Computed values

When La5BiSe4 (I4/m) is calculated with PET-OMat-S (machine-learned potential), the incompressibility is 60 GPa. We ran rVV10 on Cu2ZrTe3 (P21/m) and found that its incompressibility is 28 GPa. We ran MACE-MPA-0 (machine-learned potential) on Sc<sub>3</sub>Ir<sub>2</sub>Cd<sub>3</sub> (P-62m) and found that its incompressibility is 93 GPa. We ran r2SCAN on Cd<sub>2</sub>HfZrN<sub>4</sub> (P2/m) (at the lattice parameters of Mg<sub>2</sub>HfZrN<sub>4</sub>) and found that its incompressibility is 315 GPa. We ran SevenNet-0 (machine-learned potential) on BaLi<sub>4</sub>GeSi<sub>2</sub> (P4/mmm) (remark: doubtful: it relaxed to a cell whose proportions differ from the given one's by over 8%) and found that its incompressibility is 25 GPa. When Ba3CaTe4 (P4/mmm) is calculated with PET-OMat-S (machine-learned potential), the incompressibility is 30 GPa. When Zr3Bi2As (Cmcm) (on the lattice of Zr3Bi2Sb) is calculated with r2SCAN, the incompressibility is 76 GPa. We ran GFN1-xTB (tight binding) on Al<sub>5</sub>GaNP<sub>3</sub>As<sub>2</sub> (Pm) and found that its incompressibility is 69 GPa. When C15 HfCo2 (Fd-3m) is calculated with PBEsol, the incompressibility is 192 GPa. When it is measured, the bulk modulus is 167 GPa. We ran PET-OMat-S+D3(BJ) (machine-learned potential) on TiPtPb (F-43m) and found that its incompressibility is 139 GPa. We ran rVV10 on Cu<sub>2</sub>TiTe<sub>3</sub> (P2<sub>1</sub>/m) and found that its incompressibility is 30 GPa. We ran PBEsol on Ba5In (P4/mmm) and found that its incompressibility is 10 GPa.